Formula	Symmetry	Theory	Result
C10H6CoN6NaO8	#2	r²SCAN+rVV10	occupation n_2p per N atom 3.1; VBM-referenced center of mass of the occupied N 2p partial DOS -5.28 eV; occupation n_1s per H atom 0.7; VBM-referenced center of mass of the occupied H 1s partial DOS -6.10 eV
Ba3ZnSb2O9	P63/mmc	r²SCAN	occupation n_5p per Sb atom 1.1; VBM-referenced center of mass of the occupied Sb 5p partial DOS -4.15 eV; occupation n_2p per O atom 5.2; VBM-referenced center of mass of the occupied O 2p partial DOS -1.80 eV
ordered Mg0.2Zn0.8S	#156	r²SCAN	occupation n_3d per Zn atom 10; VBM-referenced center of mass of the occupied Zn 3d partial DOS -6.05 eV; occupation n_3p per S atom 5.3; VBM-referenced center of mass of the occupied S 3p partial DOS -2.40 eV
RhPdZnSn	#119	r²SCAN	occupation n_4d per Rh atom 8.6; barycentre of the filled part of the Rh 4d band referenced to the Fermi energy -2.69 eV; occupation n_4d per Pd atom 9.4; barycentre of the filled part of the Pd 4d band referenced to the Fermi energy -3.87 eV; occupation n_3d per Zn atom 10; barycentre of the filled part of the Zn 3d band referenced to the Fermi energy -7.88 eV